Within PET-MAD-S 1.6 (machine-learned potential), GaIn4As3Bi2 [R3m] is found to have a V/N of 31.0 Å³/atom.
hafnium tantalum niobium carbide (HfTaNbC3) [P-3m1] was studied in PBEsol, where its room-temperature resistivity equals 23.1 μΩ·cm.
Experiment gives unstrained BaO2 (I4/mmm) a refractive index of 1.85 (at 589 nm, greatest principal value). Within LDA, BaO2 [Cmcm] (-3.6% uniaxial strain along [010]) is found to have an ε∞ (isotropic average) of 3.256 and a mean long-wavelength refractive index of 1.804.
Within LDA, the Ca-Rh-Ni compound Ca2Rh3Ni [R-3m] (+2% uniaxial strain along [1-100]) is found to have an electronic DOS in a window of about ±0.2 eV centered on the Fermi energy of 0.933 states/eV per atom.
sodium beryllium antimonide (NaBe4Sb3) [R-3m] was studied in PBEsol, where its electronic DOS in a window of about ±0.2 eV centered on the Fermi energy equals 0.124 states/eV per atom, its G_VRH equals 15.72 GPa, its isotropic Young's modulus in the Voigt–Reuss–Hill (VRH) scheme equals 42.30 GPa, its elastic stiffness coefficient c11 equals 88.56 GPa, its elastic stiffness coefficient c12 equals 42.42 GPa and its elastic stiffness coefficient c13 equals 21.79 GPa.
Li2ZnAsS4 [I-42m] was studied in PBEsol, where its ΔEf equals -0.68 eV/atom.
technetium nickel palladium selenide (TcNiPdSe6) [P312] was studied in HSE06, where its electronic DOS in a window of about ±0.2 eV centered on the Fermi energy equals 0.276 states/eV per atom, its spin polarization near EF equals -46.43 % and its max. atomic spin moment ms equals 2.214 μ_B.
Within PET-OMAD-S (machine-learned potential), magnesium copper silver antimonide (Mg2CuAgSb2) [P-4m2] is found to have an incompressibility of 66 GPa.
Heusler Ru2MnGa [Fm-3m] was studied in r²SCAN (remark: not the ground state), where its V/N equals 13.2 Å³/atom.
Within r²SCAN, SrPdSb [P-6m2] is found to have a ρλ figure of merit for basal-plane transport of 13.78 10⁻¹⁶ Ω m² and a product of resistivity and electron mean free path along the c direction of 24.48 10⁻¹⁶ Ω m².
nickel zinc selenide (Ni5ZnSe) [P4/mmm] was studied in HSE06, where its V/N equals 12.0 Å³/atom.
strontium iridium aluminum silicide (Sr2Ir2AlSi) [P4mm] (-4.5% biaxial strain in the (001) plane) was studied in HSE06, where its electronic DOS in a window of about ±0.2 eV centered on the Fermi energy equals 0.565 states/eV per atom.
MgLu3Y2 [P4/mmm] was studied in SevenNet-l3i5 (machine-learned potential), where its G_VRH equals 15.52 GPa, its isotropic Young's modulus in the Voigt–Reuss–Hill (VRH) scheme equals 41.92 GPa, its elastic stiffness coefficient c11 equals 62.15 GPa, its elastic stiffness coefficient c12 equals 34.25 GPa, its elastic stiffness coefficient c13 equals 41.97 GPa and its elastic stiffness coefficient c33 equals 60.87 GPa.
cadmium lead phosphide (CdPbP2) [I-42d] (on the lattice of CdGeP2) was studied in HISS, where its calculated band-gap energy equals 1.07 eV.
FeNi2Te3 [R-3c] was studied in r2SCAN+rVV10, where its electronic DOS in a window of about ±0.4 eV centered on the Fermi energy equals 0.758 states/eV per atom, its spin polarization near EF equals -19.75 % and its max. atomic spin moment ms equals 2.924 μ_B.
Within PBEsol, the Lu-Cu-Au compound Lu2CuAu [Fm-3m] is found to have an electronic DOS in a window of about ±0.2 eV centered on the Fermi energy of 0.496 states/eV per atom and a Fermi-surface average of vF of 5.085 10⁵ m/s.
the Mg-Zn compound Mg2Zn3 [R-3m] was studied in PBEsol, where its electronic DOS in a window of about ±0.2 eV centered on the Fermi energy equals 0.369 states/eV per atom.
Within PBEsol, K5PS [P4/mmm] (remark: doubtful) is found to have a static dielectric constant ε0 of 16.3.
K3LuBrCl5 [P1] was studied in PBEsol, where its ΔEf equals -2.12 eV/atom.
Within r²SCAN, MgPd5Se [P4/mmm] is found to have a phonon-limited in-plane resistivity ρab at 300 K of 33.15 μΩ·cm, a phonon-limited resistivity along the c axis at 300 K of 20.26 μΩ·cm, an electron-phonon coupling constant λ of 0.281 and an electron mean free path λ (300 K) of 10.11 nm.
strontium platinum tungsten oxide (SrPtWO6) [P312] was studied in HISS, where its calculated Eg^dir equals 4.270 eV.
Within LDA, the Mg-Mn-Co compound MgMnCo2 [P4/mmm] (remark: doubtful: it includes the strain energy of another functional's geometry) is found to have a ΔEf of 0.15 eV/atom.
Within LDA, AlGaS2Se [Cm] is found to have a V/N of 21.4 Å³/atom.
Within PBEsol+SOC, the La-Ce-Ir-Ga compound LaCeIr2Ga6 [Amm2] (-1% biaxial strain in the (001) plane) is found to have an electronic DOS in a window of about ±0.2 eV centered on the Fermi energy of 1.209 states/eV per atom.